Simulation summary

* ThNiAl [P31m], substitutional lead on the aluminum site, 1 in 9: HSE06 substitution energy 0.55 eV